Neutral He at an interstitial site in Sr₄Au₅Ge₃ (Cm) (36-atom simulation cell, with respect to the elemental phases) was studied in BEEF-vdW (remark: doubtful: it includes the strain energy of another functional's geometry), where its formation enthalpy equals 1.10 eV. A neutral In vacancy in Ca3InO (Pm-3m) (35-atom cell, from the pure elements) was studied in DFT-r2SCAN, where its formation enthalpy equals 1.86 eV. Within AM05, the neutral Cd vacancy (site 2 of 3) in Cd₃HgSe₃Te (P3m1) (32-atom simulation cell, with respect to the elemental phases) (remark: doubtful: it includes the strain energy of another functional's geometry) is found to have a formation enthalpy of 2.90 eV. The neutral S vacancy (site 2 of 5) in CdHg₃ZnS₅ (Cm) (30-atom simulation cell, with respect to the elemental phases) was studied in DFT-PBEsol, where its formation enthalpy equals 1.57 eV. Within DFT-r2SCAN, a neutral La-on-Al antisite in LaZnAl₂Si (I4mm) (25-atom simulation cell, with respect to the elemental phases) is found to have a formation enthalpy of 1.77 eV. The neutral F vacancy (4-fold site) in BaSr₂ZnF₈ (P2/m) (36-atom simulation cell, with respect to the elemental phases) was studied in DFT-HSE06 (remark: doubtful: it includes the strain energy of another functional's geometry), where its formation enthalpy equals 5.48 eV. A neutral S-on-Pb antisite (site 6 of 6) in Pb₃S₂Se (Cm) (36-atom simulation cell, with respect to the elemental phases) was studied in PET-OMAD-S (machine-learned potential), where its formation enthalpy equals 1.99 eV. The neutral Al vacancy (next to 10 Al and 1 Co) in FeCoAl₁₂ (Amm2) (28-atom simulation cell, with respect to the elemental phases) was studied in PET-OMat-S (machine-learned potential), where its formation enthalpy equals 0.28 eV. Within DFT-PBEsol, the neutral Au vacancy (4-fold site) in La₂RhAu₃Zn₄ (P4̄m2) (30-atom simulation cell, with respect to the elemental phases) is found to have a formation enthalpy of 1.35 eV. Neutral H at an interstitial site in Pt₇Ag (Fm3̄m) (32-atom cell, Pt-rich growth conditions) was studied in r2SCAN+SOC, where its formation enthalpy equals 0.56 eV. Within r2SCAN+D3(BJ), a neutral Na-on-Tl antisite in Fr₂NaTlCl₆ (Fm3̄m) (40-atom simulation cell, with respect to the elemental phases) (remark: doubtful: the cell's symmetry or starting geometry may have kept it from a lower structure) is found to have a formation enthalpy of 1.83 eV. Within DFT-r2SCAN, a neutral As-on-Bi antisite in SrBiAs (Cmcm) (30-atom simulation cell, with respect to the elemental phases) (remark: doubtful: the cells may differ in a second way, such as a distortion that only some of them made, so their differences needn't come from the stated change) is found to have a formation enthalpy of -0.07 eV. The neutral Al vacancy in Y₂ScAlN₄ (I4̄) (40-atom simulation cell, with respect to the elemental phases) was studied in OFR2 (remark: doubtful: it includes the strain energy of another functional's geometry), where its formation enthalpy equals 8.67 eV. Within DFT-HSE06, a neutral N-on-C antisite in Hf3C2N (P-3m1) (54-atom cell, from the pure elements) (remark: doubtful: it includes the strain energy of another functional's geometry) is found to have a formation enthalpy of -1.55 eV. Within DFT-r2SCAN, a neutral H interstitial in Sn2Sb2Te5 (P-3m1) (36-atom cell, from the pure elements) (remark: doubtful: it includes the strain energy of another functional's geometry) is found to have a formation enthalpy of 1.28 eV. Within PET-OMAD-S (machine-learned potential), the neutral Hf vacancy in Mg₃Hf₃Zr (P6₃/m) (28-atom simulation cell, with respect to the elemental phases) is found to have a formation enthalpy of 1.81 eV. Within DFT-PBEsol, a neutral O interstitial in Hf4SeS (P-6m2) (24-atom cell, from the pure elements) is found to have a formation enthalpy of -4.92 eV. Within DFT-r2SCAN, a neutral Se vacancy in YScSe2 (P-3m1) (36-atom cell, from the pure elements) is found to have a formation enthalpy of 4.85 eV. Within DFT-HSE06, a neutral Zn-on-Ni antisite in ScNi₂Zn (P4/mmm) (32-atom simulation cell, with respect to the elemental phases) (remark: doubtful: it includes the strain energy of another functional's geometry) is found to have a formation enthalpy of 0.76 eV. Within optB86b-vdW, neutral H at an interstitial site in SrSnP₂O₈ (P3̄) (36-atom simulation cell, with respect to the elemental phases) (remark: doubtful: it includes the strain energy of another functional's geometry) is found to have a formation enthalpy of 1.08 eV. Within PET-MAD-S 1.6 (machine-learned potential), the neutral Se vacancy (site 2 of 4) in TiPt₃Se₈ (P3̄m1) (36-atom simulation cell, with respect to the elemental phases) (remark: doubtful: it includes the strain energy of another functional's geometry) is found to have a formation enthalpy of 1.93 eV. Within SevenNet-l3i5 (machine-learned potential), a neutral P-on-In antisite in InAl₄P₄Sb (R3m) (40-atom simulation cell, with respect to the elemental phases) is found to have a formation enthalpy of 0.87 eV. A neutral Nb-on-Ag antisite in Nb₃Mo₃AgAl (R3) (32-atom simulation cell, with respect to the elemental phases) was studied in DFT-r2SCAN, where its formation enthalpy equals -1.31 eV. The neutral Mg vacancy in MgMn₂Cl₆ (C2/m) (36-atom simulation cell, with respect to the elemental phases) was studied in r2SCAN+rVV10 (remark: not the ground state), where its formation enthalpy equals 5.94 eV.